Task: estimate the HSE12 result for a (10-10) slab of Al3PtSi2Y3 (P-62m, No. 189) (film thickness 5.9 Å).
Answer: work function 3.23 eV

Q: What does r2SCAN+SOC give for a (11-20) slab of AsCdSbSn (R3m, No. 160) (film thickness 6.7 Å)?
A: The work function is 4.97 eV.

Task: estimate the r2SCAN result for the (111) surface of Cu3Sn (Pm-3m) (4.4 Å film).
Answer: work function 4.53 eV

Q: What does r2SCAN give for a (001) slab of arsenopyrite-type rhodium diantimonide (film thickness 12.0 Å)?
A: The work function is 4.61 eV.

Task: estimate the r2SCAN result for a (11-20) slab of CrRh3 (P-6m2, No. 187) (film thickness 4.0 Å).
Answer: work function 4.39 eV

Q: What does r2SCAN give for a (110) slab of NbNi (P4/mmm, No. 123) (film thickness 13.4 Å)?
A: The work function is 4.11 eV.

Task: estimate the PBEsol result for a (001) slab of MgSbZr (I4/mmm, No. 139) (film thickness 22.1 Å).
Answer: work function 3.57 eV

Q: What does WC give for a (010)-cut slab of Co6HfZn5 (~12 Å slab cut parallel to the {110} planes of the cubic parent structure) (remark: doubtful)?
A: The work function is 4.35 eV.

Task: estimate the HSE06 result for the (110) surface of TaCu2Al (P4/mmm) (10.1 Å film).
Answer: work function 4.41 eV

Q: What does r2SCAN give for the (10-10) surface of BaSr (P-3m1) (11.0 Å film)?
A: The work function is 2.38 eV.

Task: estimate the HSE06 result for a (001)-cut slab of As2BaIr (approximately 11 Å thick, indexed in the ordered unit cell, with Ni on the outermost Ir sites).
Answer: work function 3.41 eV

Task: estimate the r2SCAN+rVV10 result for a (100) slab of AgCuMg4 (I422, No. 97) (film thickness 13.0 Å).
Answer: work function 3.55 eV

Q: What does HISS give for a (001) slab of HfB (hafnium monoboride) (Cmcm, No. 63) (film thickness 8.0 Å)?
A: The work function is 3.36 eV.

Task: estimate the PBEsol result for a (11-20) slab of Mo2C (dimolybdenum carbide) (R-3m, No. 166) (film thickness 5.9 Å).
Answer: work function 4.09 eV
As measured, Mo2C (phase not stated) has a work function of 4.74 eV.

Task: estimate the HSE06 result for a (010) slab of GeMoSi3W (Cmcm, No. 63) (film thickness 11.9 Å).
Answer: work function 4.55 eV

Task: estimate the optB88-vdW result for a (10-10) slab of Co8FeNi3 (P-31m, No. 162) (film thickness 7.4 Å).
Answer: work function 4.13 eV

Q: What does HSE06 give for a (100) slab of Al3CuRu2 (P4/nmm, No. 129) (film thickness 8.5 Å)?
A: The work function is 4.90 eV.

Q: What does PBEsol give for a (100)-cut slab of InNi2Sn2 (film thickness ca. 9 Å, Miller indices {100} in the underlying tetragonal lattice, Sb substitution at the outermost Sn positions)?
A: The work function is 4.42 eV.

Task: estimate the LDA result for a sheet of VSn2S6 (R-3) (1 layer).
Answer: work function 6.41 eV

Q: What does OFR2 give for a (110) slab of RuTaZr (I4mm, No. 107) (film thickness 11.3 Å)?
A: The work function is 4.00 eV.

Task: estimate the HISS result for a (100) slab of C5Nb2Ti3 (C2/m, No. 12) (film thickness 13.3 Å).
Answer: work function 3.97 eV

Q: What does mBEEF give for a (110) slab of InSTe (Cmcm, No. 63) (film thickness 11.3 Å)?
A: The work function is 5.18 eV.

Q: What does PBEsol give for the (11-20) surface of Co2NiAl3 (P3m1) (6.7 Å film)?
A: The work function is 4.27 eV.

Q: What does PBEsol give for a (110) slab of AsBaPt3 (Cmcm, No. 63) (film thickness 10.9 Å)?
A: The work function is 3.69 eV.